Calculated properties

barium hexafluoroiridate(IV) (R-3, #148), (11-20) facet, outermost layer F, subsurface F, F and BaIr / r2SCAN / outer atoms move out from slab middle (F): 0.00 Å
BaSnS3 (Pnma), (011) surface, ending in S over Sn / r²SCAN+rVV10 / outer atoms move out from slab middle (S): 0.31 Å
tantalum diantimonide (C2/m, #12), (2 0 -1) facet, outermost layer Sb, subsurface Sb and Ta / r2SCAN / outer atoms move out from slab middle (Sb): -0.01 Å
ordered Ba0.25Sr0.25Ca0.5Se (P2/m, #10), (1 1 1) facet, outermost layer BaSrCa2Se4, subsurface BaSrCa2Se4 / r²SCAN+rVV10 / outer atoms move out from slab middle (Ba): 0.16 Å / outer atoms move out from slab middle (Sr): -0.09 Å / outer atoms move out from slab middle (Ca): -0.17 Å
tetragonal cobalt(II) selenide, (0 0 1) facet, outermost layer Se, subsurface 2 Co / r²SCAN+rVV10 / outer atoms move out from slab middle (Se): 0.01 Å
AlNaTe2 (I4/mcm, #140), (1 0 0) facet, outermost layer Te, subsurface NaAl / r²SCAN+rVV10 / outer atoms move out from slab middle (Te): 0.10 Å
cubic hafnium oxide, (2 1 1) facet, outermost layer O (out of HfO2), subsurface HfO (out of HfO2) and HfO2 / r2SCAN / outer atoms move out from slab middle (O): -0.07 Å
ordered Sn0.25Ge0.75Te (Pmn2_1, #31), (0 1 0) facet, outermost layer 2 Ge, subsurface SnTe4 / r²SCAN+rVV10 / outer atoms move out from slab middle (Ge): -0.46 Å
BiCa4NTe (Cmcm, #63), (0 1 0) facet, outermost layer 2 Ca, subsurface BiTe / r²SCAN+rVV10 / outer atoms move out from slab middle (Ca): -0.07 Å
Ga2NiZr (I4mm, #107), (1 0 0) facet, outermost layer ZrNi, subsurface 2 Zr / r2SCAN / outer atoms move out from slab middle (Zr): -0.29 Å / outer atoms move out from slab middle (Ni): -0.17 Å
Ge2Te3 (P-31m), (10-10) surface, ending in 2 Te over Ge / r²SCAN+rVV10 / outer atoms move out from slab middle (Te): 0.33 Å
F12Ta2V (P-1, #2), (0 1 1) facet, outermost layer F, subsurface F and F / r²SCAN+U+rVV10 / outer atoms move out from slab middle (F): -0.07 Å
rock-salt ScP (Fm-3m), (110) surface, ending in ScP over ScP / r2SCAN / outer atoms move out from slab middle (Sc): -0.20 Å / outer atoms move out from slab middle (P): 0.09 Å
tantalum tetratelluride (P4/ncc, #130), (1 1 0) facet, outermost layer 2 Te, subsurface Te / r²SCAN+rVV10 / outer atoms move out from slab middle (Te): 0.01 Å
Ca2Fe2Si2C (C2/m), (001) surface, ending in Ca over Si / r2SCAN / outer atoms move out from slab middle (Ca): -0.05 Å
La3Si3Cl2 (C2/m), (100) surface, ending in Cl over Cl / r²SCAN+rVV10 / outer atoms move out from slab middle (Cl): -0.28 Å
Be3N2 (Ia-3), (111) surface, ending in 3 Be over 3 Be and 6 Be / r2SCAN / outer atoms move out from slab middle (Be): -0.23 Å
EuSn (Cmcm, #63), (0 0 1) facet, outermost layer a half-occupied layer of EuSn, subsurface EuSn / r2SCAN / outer atoms move out from slab middle (Eu): -0.06 Å / outer atoms move out from slab middle (Sn): 0.02 Å
chromium tetrafluoride (C2/c, #15), (3 1 0) facet, outermost layer F, subsurface a half-occupied layer of F, F, a half-occupied layer of F, F, F, Cr2F, 2 F, a half-occupied layer of F, F, 2 Cr, 3 F, a half-occupied layer of F and F / r²SCAN+U+rVV10 / outer atoms move out from slab middle (F): 0.02 Å
ErTlZn (P6_3/mmc, #194), (20-23) facet, outermost layer a half-occupied layer of Er, subsurface Zn / r2SCAN / outer atoms move out from slab middle (Er): -0.29 Å
NbSi (Cmcm, #63), (0 1 0) facet, outermost layer Nb, subsurface Si / r2SCAN / outer atoms move out from slab middle (Nb): -0.09 Å
InMg2N (P6_3/mmc, #194), (10-11) facet, outermost layer a half-occupied layer of N, subsurface In / r2SCAN / outer atoms move out from slab middle (N): -1.89 Å
MgTe (F-43m), (210) surface, ending in half a plane of Mg over Te / r²SCAN+rVV10 / outer atoms move out from slab middle (Mg): -2.46 Å
O5Sc2Ti (Cmc2_1, #36), (1 0 0) facet, outermost layer O5Sc2Ti, subsurface O5Sc2Ti / r2SCAN / outer atoms move out from slab middle (Sc): -0.07 Å / outer atoms move out from slab middle (Ti): -0.20 Å
SrZnAsF (P4/nmm), (102) surface, ending in ZnF over As / r2SCAN / outer atoms move out from slab middle (Zn): -0.30 Å / outer atoms move out from slab middle (F): -0.03 Å
Ca2Pd3Ge (R-3m), (10-11) surface, ending in half a plane of Pd over Ca / r2SCAN / outer atoms move out from slab middle (Pd): -0.16 Å
orthorhombic B12C2Mg, (1 0 1) facet, outermost layer MgC2, subsurface 4 B / r2SCAN / outer atoms move out from slab middle (Mg): 1.08 Å / outer atoms move out from slab middle (C): -0.37 Å
C14H14Cl2N4Pb (P2/c), (102) surface, ending in H over H and CH2Cl / r²SCAN+rVV10 / outer atoms move out from slab middle (H): 0.03 Å
BaGa2H2 (P-3m1, #164), (10-11) facet, outermost layer H, subsurface Ga / r2SCAN / outer atoms move out from slab middle (H): -0.03 Å
CHf6N2 (P-31m, #162), (10-10) facet, outermost layer Hf2N, subsurface Hf2C / r2SCAN / outer atoms move out from slab middle (N): -0.22 Å / outer atoms move out from slab middle (Hf): -0.05 Å
sodium tetraiodoaluminate (Pnma, #62), (0 1 0) facet, outermost layer a half-occupied layer of I, subsurface NaAlI2 / r²SCAN+rVV10 / outer atoms move out from slab middle (I): -0.20 Å
PSe (P21/c), (001) surface, ending in P over Se / r²SCAN+rVV10 / outer atoms move out from slab middle (P): 0.06 Å